Calculations on the gas-phase ligand exchange SiH(N(CH3)2)3 + Zn(C2H5)2 → SiH(CH2CH3)(N(CH3)2)2 + Zn(N(CH3)2)(C2H5) with ωB97X-D3(BJ) yield a Si-N distance (reacting bond in the first reactant) of 1.72 Å, a Si-N Mayer bond order (reacting bond in the first reactant) of 1.14, a Hirshfeld charge on the Si in the first reactant of 0.41 e, a Zn-C distance (reacting bond in the second reactant) of 1.96 Å, a Zn-C Mayer bond order (reacting bond in the second reactant) of 0.97 and a Hirshfeld charge on the Zn in the second reactant of 0.48 e.
Calculations on an O atom (bonded to 4 Hf at 2.09 to 2.29 Å; 2.4 Å from the defect's centre; 3.8 Å into the monoclinic HfO2(001) from the electrode's outer plane) at an O vacancy (4.5 Å into the monoclinic HfO2(001) from the electrode's outer plane) in a stack of monoclinic HfO2(001) between TiN(111) electrodes with LAK ΔSCF on r²SCAN geometries (remark: atoms' shifts narrowly missed their lab check; one small model of the interface; the oxide's binding energies are probably too high) yield a core-level O 1s binding energy (from the Fermi level, calibrated to one measured line) of 532.02 eV.
Calculations on a Si atom (bonded to 2 O at 1.64 to 1.68 Å, 1 C at 1.94 Å and 1 Si at 2.52 Å; 1.5 Å from the defect's centre; 0.9 Å into the amorphous SiO2 from the interface) at an O vacancy (charge 0; 2.2 Å into the amorphous SiO2 from the interface) in a stack of SiO$_{2}$ on (11$\bar{2}$0) 4H-SiC with HSE06 hybrid DFT (remark: one small model of the interface) yield an intrinsic-atomic-orbital (IAO) charge of Si (ground state) of 1.15 e.
Calculations on MoF$_{5}$* → MoF$_{4}$* + F* on Si-terminated tetragonal MoSi$_{2}$(112) with 16.9 preadsorbed Si atoms/nm² (1.24 nm² surface supercell) with optB88-vdW//rev-vdW-DF2 (remark: the same calculation in rev-vdW-DF2 missed its lab check on clean surfaces' barriers; the layer has a lower arrangement that the search missed; the surface itself rearranges; counts from the reactant's rearranged layer; no saddle, as the path falls straight to the products) yield an energy of the proposed path's top relative to the gas-phase reactant of -2.03 eV.
With r2SCAN meta-GGA, we obtain for H interstitial in 1:2:4 (Ga:Sn:Zn) amorphous Ga-Sn-Zn oxide (charge state +1, H forms a hydroxyl on an O with two Zn neighbours (1.94, 2.03 Å), nearest other O 2.41 Å from H) (remark: a learned potential made the glass; this method's wavenumbers just missed their lab check) a harmonic O-H stretch wavenumber of 3702 cm-1, a O-H bond length of 0.969 Å and a Bader charge of H of 0.59 e.
Calculations on Ti–N bond scission by HF(aq) in the Ti(OH)$_{3}$-NHTi(OH)$_{3}$ cluster model of an oxidized Ti nitride surface (with 3 extra explicit water molecules and 1 M etchant, route where the new group first attaches to the metal) with r²SCAN-D4/SMD//B3LYP-D4 (remark: this method missed its lab check; includes the metal's uptake of water; the metal may hold too few waters; forms with a further bridge, which can be much lower, were left out) yield a Gibbs energy of the intermediate relative to the separated reactants (with the bond whole and a new group other than water on the metal, 25 °C) of -69.1 kJ/mol.
With RPBE ΔSCF on r²SCAN+rVV10 geometries, we obtain for a C atom (bonded to 3 H and N; one of 4 alike) of intact adsorbed Hf(NEtMe)4 on O-covered Mo(110) (0.50 ML, threefold sites, 2×1) (adsorption density 0.55 nm⁻²) (remark: its lab check passed, but had no case like this; at best metastable, as a reacted form is lower) a core-level C 1s binding energy (from the Fermi level, calibrated to one measured line) of 284.97 eV.
Calculations on one impact of a neutral 25 eV Ar atom on β-Si$_{3}$N$_{4}$(0001) with 6.0 NH$_{2}$ and 6.0 NH per nm² after 4.0 NH$_{2}$ per nm² were exchanged for Cl (normal incidence, aimed 0.1 Å from the highest Si atom, on a line passing 0.53 Å from H 0.8 Å above the top and 0.93 Å from N at the top, slab at 0 K, depth measured below the host's highest atom, negative above it) with r²SCAN molecular dynamics (remark: the total energy wasn't well conserved; one trajectory, not a mean) yield a kinetic energy of the slab (at 187 fs) of 7.70 eV and a kinetic energy of the slab (at 227.6 fs) of 6.00 eV.
Calculations on the etch step (*Ge)SiH2(OH) + H2O(g) → *GeH + SiH2(OH)2(g) (H2O breaking the last Si-Ge back bond) on Ge(111) surface with each topmost Ge atom bonded to one H atom (1.25 nm² supercell) with r²SCAN+rVV10 yield a length of the new Ge-H bond in the product of 1.54 Å.
With DD-PBE0 on HSE06 geometries, we obtain for a calcium atom occupying an aluminum lattice site next to a fluorine atom occupying an oxygen lattice site in alpha-Al$_{2}$O$_{3}$ (R$\bar{3}$c) (charge +1, spin 1/2, about C1 symmetry, nucleus: Al with 6 O at 1.85 to 1.97 Å, 1.87 Å from the atom with the most spin) a quadrupole coupling eQVzz/h of ²⁷Al of 1.24 MHz and a net spin on the atom (in its Voronoi cell) of -0.005 electrons.
Calculations on a Ga atom (bonded to 5 O; 2.34 Å from the defect) at interstitial H (charge +1; as a hydroxyl; nearest metals Ga at 2.3 Å, Ga at 2.4 Å, Zn at 2.5 Å, Zn at 2.9 Å and Ga at 3.1 Å) in amorphous 1:3:2 indium-gallium-zinc oxide with r2SCAN meta-GGA (remark: not checked against measurements; a learned potential made the glass; includes a lasting rearrangement of the glass; without the cell's charged background, about 0.2 eV higher per unit of positive charge; with the core hole its sign may differ) yield an initial-state Ga 1s binding-energy shift (relative to its element's mean in the defect-free film) of -0.25 eV and an initial-state Ga 1s binding-energy shift (relative to the same atom without the defect) of -0.04 eV.
Calculations on a calcium atom occupying a gallium lattice site next to a titanium atom occupying a gallium lattice site in beta-Ga$_{2}$O$_{3}$ (C2/m) (charge +1, spin 1/2, on the Ga site with 6 O at a mean 2.00 Å and the Ga site with 6 O at a mean 2.00 Å, about C1 symmetry, nucleus: O with 2 Ga at 1.91 to 2.07 Å and 1 Ca at 2.30 Å, with the most spin) with r²SCAN on HSE06 geometries (remark: in a test radical the isotropic part was over 25% off the all-electron value) yield an isotropic ¹⁷O hyperfine coupling a of -90.9 MHz and an axial ¹⁷O hyperfine coupling b (A∥ = a + 2b) of -107 MHz.
Calculations on the H-decorated V_O near the interface between SiO$_{2}$ and the polar GaN surfaces (GaN(0001)/a-SiO$_{2}$, Ga face, interface 1, distance 2.5 Å into a-SiO$_{2}$) with HSE06 hybrid DFT (remark: one site in one model; the passivant doesn't stay bonded at the defect; this method missed its lab check) yield an isotropic Si-29 hyperfine coupling of the atom with the most spin (charge state +2) of -327.7 MHz.
With optB88-vdW//rev-vdW-DF2, we obtain for the reaction CH3OH* → CH3O* + H* on Ir(211) precovered with 1.8 CH2CHCH2 per nm² (1.09 nm² cell) (remark: not checked against measurements) a reaction energy (each species adsorbed separately) of -0.77 eV.
Calculations on an O vacancy with added S near the interface of HfO2 on Si(001) (0.3 Å into the amorphous HfO2 from interface 1, the upper (001) face of Si against HfO2) with HISS (remark: one site in one model; shallow levels aren't counted; includes a wider rearrangement of the stack) yield a stable charge with the Fermi level at the VBM of Si of 2 e and a stable charge with the Fermi level at the CBM of Si of 0.00 e.
With rev-vdW-DF2, we obtain for dissociation of adsorbed Si$_{2}$H$_{6}$ into 2 SiH$_{3}$* on Si-terminated Mo$_{3}$Si(110) precovered with 3.7 PF$_{3}$ nm⁻² (1.35 nm² surface supercell) (remark: this method missed its lab check on clean surfaces' barriers; the layer rearranges into a higher form than its reference, and a lower one may exist; the saddle is mainly another motion than the bond's breaking; the clean surface's value is doubtful) an energy of the transition state less that on the clean surface, both relative to the gas of 0.84 eV.